{"compound": "initially bare GaN(10-10), after adsorbing 6.1 H per nm²", "system": "reaction 1/2 H2(g) → H(surface), 0.99 nm² cell", "method": "(RPA+rSE)@PBEsol//r2SCAN+rVV10", "remark": "not checked against measurements", "mean reaction energy (from zero up to this coverage) [eV]": -0.85}
{"compound": "amorphous 1:1:2 indium-gallium-zinc oxide", "system": "Zn atom (neighbours O at 1.92, 2.12 and 2.13 Å; H at 1.72 Å; nearest metal Zn at 2.97 Å; 1.72 Å from the defect) at an O vacancy with one H 4.3 Å away (charge -1; as H on metal; the missing O was bonded to 2 In and 2 Zn; the metals nearest to the vacant site are In at 1.7 Å, Zn at 1.9 Å, Zn at 2.0 Å, Zn at 2.6 Å and Zn at 3.3 Å)", "method": "HSE06 on r2SCAN geometries", "remark": "such values missed their lab check; a learned potential made the glass; it may ionize in a larger cell; metals trap two of the electrons, and in HSE06 such forms are almost never as stable as charge +1; includes a lasting rearrangement of the glass", "quadrupole coupling C_Q of ⁶⁷Zn [MHz]": -24.3, "field-gradient asymmetry η": 0.25}
{"compound": "gallium zinc oxide (amorphous, 5 Ga per 1 Zn)", "system": "O atom (bonded to 2 Ga and 1 Zn; 2.65 Å from the defect) at an O vacancy holding two H (charge +2; as one H on metal and a hydroxyl; the missing O was bonded to 2 Ga and 1 Zn; nearest metals Ga at 1.8 Å, Ga at 2.1 Å, Zn at 2.5 Å, Ga at 2.9 Å and Ga at 3.1 Å)", "method": "r²SCAN", "remark": "such values missed their lab check; a learned potential made the glass", "quadrupole coupling C_Q of ¹⁷O [MHz]": 4.90, "field-gradient asymmetry η": 0.56}
{"compound": "V_Si near the interface of HfO₂-capped SiO₂ on Si(001)", "system": "d = 3.0 Å into Si, interface 1: upper Si(001)/SiO₂", "method": "TASK", "remark": "one site in one model; one charge is only metastable; a nearby site is lower; a lower state of another sort isn't counted; the same calculation in HSE06 missed its lab check", "transition level above valence band of Si (+1/0) [eV]": -0.15}
{"compound": "a shorted capacitor of polar (Pca21) Hf0.5Zr0.5O2 (001) between W(110) electrodes", "system": "8 cation planes thick, ordered alloy, bcc W strained to fit the film, abrupt single-domain model, polarization counted from cubic fluorite, with 1 O removed for each outermost cation at its top interface, at the bottom electrode", "method": "PBEsol with a finer k-mesh on r2SCAN+rVV10 geometries", "remark": "the same calculation in r2SCAN+rVV10 missed its lab check; includes any change in the interface's bonding", "change in the electron barrier on polarization switching (pointing away from the electrode minus toward it) [eV]": -0.62}
{"compound": "(CH₃)₃CNH₂* dissociation to CH₃C(CH₂)(CH₃)NH₂* and H* on the PhEt-covered Ru(0001) surface (1.3 PhEt/nm²)", "system": "1.59 nm² cell, PhEt: ethylbenzene", "method": "harmonic transition-state theory on RPBE//rev-vdW-DF2", "remark": "any barrier to entering the layer is left out; may be too fast, as any rise to the separated fragments isn't counted", "log10 of the reaction probability per collision from the gas (300 °C, if the layer doesn't block it)": -13.8}
{"compound": "PtSi", "space_group": "Pnma, #62", "system": "structure type MnP, b < a < c, shear plane (101), shear direction [010], all other σij = 0", "method": "RPBE", "remark": "in r2SCAN the structure is unstable, or nearly so, even before it's strained", "true shear stress (at 17.5% shear strain) [GPa]": 5.57, "true shear stress (at 21% shear strain) [GPa]": 3.22}
{"compound": "aqueous Si–C bond cleavage by H2O, assisted by NH₃, in the low-k organosilicate model cluster Si(OSiH₃)(OH)₂-CH₃", "system": "3 extra explicit H2O, [etchant] = 1 M, associative pathway", "method": "r2SCAN-D4/SMD//B3LYP-D4", "remark": "this method missed its lab check", "Gibbs energy of the reactant complex relative to the separated reactants (25 °C) [kJ/mol]": 9.1, "Gibbs energy of the first transition state relative to the separated reactants (Si-O forms and H transfer, 25 °C) [kJ/mol]": 51.5, "Gibbs energy of the intermediate relative to the separated reactants (adduct, 25 °C) [kJ/mol]": 55.8, "Gibbs energy of the second transition state relative to the separated reactants (Si-C breaks and H transfer, 25 °C) [kJ/mol]": 141.0, "Gibbs energy of the product complex relative to the separated reactants (25 °C) [kJ/mol]": -85.4}
{"compound": "Bi₃SbTe₆", "space_group": "R-3m, #166", "system": "substitutional P on the Te site, ordered alloy, Wyckoff position 6c coordinated by 3 Bi atoms at 3.07 Å on average", "method": "r2SCAN+rVV10 with HSE06 band edges", "remark": "this method missed its lab check", "highest stable charge [e]": 0.00, "lowest stable charge [e]": -1}
{"compound": "α-cristobalite SiO₂(101) surface with 4.9 single silanol groups per nm²", "system": "band of the O-H stretch of OH bonded to Hf (2 modes per cell) at the reacting site before the step O-Hf(NEtMe)(OH)2* + H2O → O-Hf(OH)3* + HNEtMe (earlier: Hf(NEtMe)4 binds at O-H and loses NEtMe as HNEtMe, then H2O replaces the grafted group's NEtMe with OH, releasing HNEtMe (twice)), slab model with a cell area of 1.6 nm²", "method": "rev-vdW-DF2", "mean length of the stretching bonds [Å]": 0.970}
{"compound": "4H-SiC", "space_group": "P63mc", "system": "S on Si's site, 4H polytype, charge -1, spin 1/2, on the quasi-cubic site of Si, about Cs symmetry, nucleus: Si with 4 C at 1.88 to 1.89 Å, 3.47 Å from the atom with the most spin, mean of 2 alike", "method": "HSE06", "remark": "rough, as it's sensitive to the k-mesh; the isotropic part lacks core polarization", "isotropic ²⁹Si hyperfine coupling a [MHz]": -11.6, "axial ²⁹Si hyperfine coupling b (A∥ = a + 2b) [MHz]": -0.20}
{"compound": "Ir", "space_group": "Fm-3m, #225", "system": "defect pair of silicon and off-center oxygen, each replacing one iridium atom,, periodic simulation cell of 108 sites", "method": "r²SCAN", "remark": "this method missed its lab check on indium's pairs in Cu and Ag; may include binding to the vacancy beside O; the interaction reaches far, so further shells and periodic images may matter", "binding energy (of the most stable configuration found, positive if they attract) [eV]": 1.339}
{"compound": "monoclinic ZrO₂", "system": "substitutional Ta on the Zr site adjacent to H in an interstitial position, charge state -1, total spin 1/2, approximate point group C1", "method": "DD-PBE0 on HSE06 geometries", "net spin on all the H atoms [electrons]": 0.01, "net spin on all the O atoms [electrons]": 0.23, "net spin on all the Ta atoms [electrons]": 0.66, "net spin on all the Zr atoms [electrons]": 0.11}
{"compound": "the gas-phase ligand exchange GaF3 + SiH(CH3)3 → GaHF2 + SiF(CH3)3", "method": "transition-state theory with Eckart tunneling on r2SCAN-D4//ωB97X-D3(BJ)", "remark": "not checked against measurements; overstated, as the saddle lies below the reactants", "log10 of the rate constant in cm³ molecule⁻¹ s⁻¹ (100 °C, high-pressure limit)": -10.8, "log10 of the rate constant in cm³ molecule⁻¹ s⁻¹ (200 °C, high-pressure limit)": -11.5, "log10 of the rate constant in cm³ molecule⁻¹ s⁻¹ (300 °C, high-pressure limit)": -12.0, "log10 of the rate constant in cm³ molecule⁻¹ s⁻¹ (400 °C, high-pressure limit)": -12.3}
{"compound": "CH₃ on F/Rh(111) at an F precoverage of 11.9 atoms/nm²", "system": "periodic surface cell of 1.01 square nanometres", "method": "rev-vdW-DF2", "net Bader charge on the adsorbate [e]": 0.16, "work function change on adsorption [eV]": -0.29, "highest harmonic wavenumber of the adsorbate [cm-1]": 3080}
{"compound": "amorphous 3:1:1 indium-gallium-zinc oxide", "system": "O atom (bonded to 1 In, 1 Ga and 2 Zn; 2.59 Å from the defect) at interstitial H (charge +1; as a hydroxyl; nearest metals Zn at 2.2 Å, In at 2.4 Å, In at 2.6 Å, Ga at 2.6 Å and In at 2.9 Å)", "method": "r²SCAN", "remark": "such values missed their lab check; a learned potential made the glass", "quadrupole coupling C_Q of ¹⁷O [MHz]": -1.77, "field-gradient asymmetry η": 0.39}
{"compound": "Si-O bond breaking by H2O in the water-solvated SiF₃-OSiH₃ cluster model of SiO₂", "system": "alt. to lowest path found, associative mechanism, pure H₂O, 6 additional explicit H₂O", "method": "ωB97M-V/C-PCM//B3LYP-D4", "remark": "this method missed its lab check; rough, as a constrained structure stands in for a saddle", "Gibbs energy barrier at 25 °C (largest rise from the reactants or any minimum reached first) [kJ/mol]": 35.5}
{"compound": "amorphous In-Ga oxide (In:Ga = 1:1)", "system": "O atom (bonded to 2 In and 2 Ga; 3.39 Å from the defect) at an O vacancy with one H 3.3 Å away (charge -1; as H on metal; the missing O was bonded to 1 In and 2 Ga; the metals nearest to the vacant site are In at 1.5 Å, Ga at 1.7 Å, Ga at 2.7 Å, Ga at 3.5 Å and In at 3.7 Å)", "method": "r²SCAN", "remark": "such values missed their lab check; a learned potential made the glass; metals trap two of the electrons, and in HSE06 such forms are almost never as stable as charge +1", "quadrupole coupling C_Q of ¹⁷O [MHz]": 3.42, "field-gradient asymmetry η": 0.64}
{"compound": "calcium-doped zinc blende ZnS, 25 at.% on the cation sublattice", "system": "zero pressure, one Zn₃₆Ca₁₂S₄₈ SQS", "method": "PBEsol", "remark": "not checked against measurements", "energy relative to the wurtzite phase [meV per formula unit]": 27.9}
{"compound": "α-AlF3(01-12) with one added AlF3 unit", "system": "ligand transfer F* + HI → I* + HF, which hands I to the added Al atom (originally bonded to 5 F), 1.92 nm² cell", "method": "ωB97M-V//r2SCAN+rVV10", "remark": "not checked against measurements", "adsorption energy before reaction (negative if bound) [eV]": -0.80, "reaction energy (from the separated reactants to the separated products) [eV]": 0.46, "reaction energy (from the separated reactants to the adsorbed products, before desorption) [eV]": -0.02, "desorption energy of the gaseous product [eV]": 0.48}
{"compound": "zircon-type HfSiO₄", "system": "substitutional F on the O site adjacent to substitutional Y on the Hf site, charge 0, Cs symmetry, local vibrational mode: the only one, mainly a stretch of Si-F, in a phonon gap", "method": "PBEsol at r2SCAN's lattice", "remark": "its lab check passed, but had no case like this", "harmonic wavenumber [cm-1]": 734}
{"compound": "indium gallium oxide (amorphous, 1 In per 2 Ga)", "system": "Ga atom (bonded to 4 O; 3.26 Å from the defect) at an O vacancy holding two H (charge 0; as two H on metals; the missing O was bonded to 3 Ga; nearest metals Ga at 1.9 Å, Ga at 2.3 Å, Ga at 2.4 Å, Ga at 2.9 Å and Ga at 3.0 Å)", "method": "LAK on r2SCAN geometries", "remark": "such values missed their lab check; a learned potential made the glass; the sign means little, as η is near 1", "quadrupole coupling C_Q of ⁷¹Ga [MHz]": 22.0}
{"compound": "Pt in place of one Si atom 2.6 Å below the Si/Ti-terminated Ti5Si3(0001) surface", "method": "RPBE on rescaled rev-vdW-DF2 geometries", "remark": "the same calculation in rev-vdW-DF2 missed its lab check on pure metals", "substitution energy (Pt taken from solid Pt, Si returned to solid Si) [eV]": 0.13, "segregation energy (from the like site 5.1 Å deep, negative if this site is favored) [eV]": -0.29}
{"compound": "clean NiSi(010) (Pnma setting, b the shortest axis)", "system": "C atom (bonded to 2 C and 2 Co) of intact adsorbed dicobalt hexacarbonyl tert-butylacetylene, surface coverage 0.44 nm⁻²", "method": "r2SCAN ΔSCF on r2SCAN+rVV10 geometries", "remark": "its lab check passed, but had no case like this; the thin slab distorts; the surface is metastable, as it has a lower form; partly dissociated, with a bond stretched by over 18%; a bond of the surface opens", "core-level C 1s binding energy (from the Fermi level, calibrated to one measured line) [eV]": 283.45}
{"compound": "CH₃CH₂CH₃/Ni₂Al₃(10-11) (Al-terminated)", "method": "detailed balance with unit sticking on optB88-vdW//rev-vdW-DF2", "remark": "the same calculation in rev-vdW-DF2 missed its lab check on binding energies", "log10 of the desorption rate constant in s⁻¹ (200 °C)": 11.2, "log10 of the desorption rate constant in s⁻¹ (300 °C)": 11.8, "log10 of the desorption rate constant in s⁻¹ (400 °C)": 12.1}
{"compound": "bare α-Al2O3(0001)", "system": "top Al atom (originally bonded to 3 O) carrying 3 Cl and 1 CH3CN (the surface has 3 H on its O atoms), 1.37 nm² cell", "method": "r2SCAN+rVV10", "remark": "a state may be metastable", "Bader charge of the Al atom [e]": 2.53, "total Bader charge of the ligands [e]": -2.51, "outward displacement of the Al atom [Å]": 2.07, "length of the Al atom's shortest bond to the surface [Å]": 1.79, "number of the Al atom's remaining bonds to the surface": 1}
{"compound": "Si0.5Ge0.5(100), with OH on each dimer's Si and H on its Ge, on alternate sides of the row", "system": "reaction O-H* + Si2Cl6 → O-Si(SiCl3)Cl2* + HCl (first ligand exchange; SiCl3 = trichlorosilyl), 1.22 nm² cell", "method": "r2SCAN+rVV10", "remark": "not checked against measurements; one random arrangement of the alloy", "adsorption energy before reaction (negative if bound) [eV]": -0.57, "reaction energy (from the separated reactants to the separated products) [eV]": -0.61, "reaction energy (from the separated reactants to the separated products, at the best site found) [eV]": -0.69, "reaction energy (from the separated reactants to the adsorbed products, before desorption) [eV]": -0.88, "desorption energy of the gaseous product [eV]": 0.28}
{"compound": "the gas-phase abstraction Ni(tmeda)Cl2 + NH2 → Ni(CH3N(CH3)CH2CHN(CH3)CH3)Cl2 + NH3", "system": "tmeda: tetramethylethylenediamine", "method": "ωB97X-D3(BJ)", "C-H distance (reacting bond in the first reactant) [Å]": 1.11, "C-H Mayer bond order (reacting bond in the first reactant)": 0.93, "Hirshfeld charge on the Ni in the first reactant [e]": 0.28, "Hirshfeld charge on the C at the reaction site in the first reactant [e]": -0.02}
{"compound": "amorphous 3:1:2 indium-gallium-zinc oxide", "system": "hydroxyl's O at interstitial H (charge +1)", "method": "r2SCAN with half a core hole", "remark": "such values missed their lab check; a learned potential made the glass; some sites aren't minima in HSE06; some sites include a lasting rearrangement of the glass", "shift of the onset of the O K-edge absorption (relative to the same atom without the defect, mean over the 3 sites where it's bonded to 2 In) [eV]": 2.06, "shift of the onset of the O K-edge absorption (relative to the same atom without the defect, mean over the 9 sites where it's bonded to 2 In and 1 Zn) [eV]": 2.14, "shift of the onset of the O K-edge absorption (relative to the same atom without the defect, mean over the 6 sites where it's bonded to 3 In) [eV]": 2.15, "shift of the centroid of the O K-edge absorption (relative to the same atom without the defect, mean over 29 sites) [eV]": 1.45, "shift of the centroid of the O K-edge absorption (relative to the same atom without the defect, lowest of 29 sites) [eV]": 1.08, "shift of the centroid of the O K-edge absorption (relative to the same atom without the defect, highest of 29 sites) [eV]": 1.92}
{"compound": "oxygen interstitial (O_i) in the vicinity of the SiO₂–4H-SiC(11-20) interface", "system": "7.4 Å deep in the 4H-SiC at interface 2, 0 charge state bonded to 1 C + 1 Si, -2 charge state bonded to 4 Si", "method": "HSE06", "remark": "one site in one model; this method missed its lab check", "isotropic Si-29 hyperfine coupling of the atom with the most spin (charge state -1) [MHz]": -71.5}
{"compound": "C", "space_group": "Fd-3m, #227", "system": "Ge at a substitutional site adjacent to a monovacancy, charge -1, spin 1/2, about C2h symmetry, nucleus: Ge with 6 C at 2.00 to 2.02 Å, part of the defect, 2.02 Å from the atom with the most spin", "method": "r2SCAN on HSE06 geometries", "remark": "the isotropic part lacks core polarization", "isotropic ⁷³Ge hyperfine coupling a [MHz]": 42.7, "axial ⁷³Ge hyperfine coupling b (A∥ = a + 2b) [MHz]": -0.79}
{"compound": "GeS₂ glass", "system": "reaction S-S + CH3OH → S-OCH3 + H-S of one molecule with one S-S bond, lowest-lying among such bonds considered", "method": "rev-vdW-DF2 on r2SCAN+rVV10 geometries", "remark": "the same calculation in r2SCAN+rVV10 missed its lab check on reaction energies; a learned potential made the glass", "reaction energy (from the free gas and the empty glass, negative if favourable) [eV]": 0.50}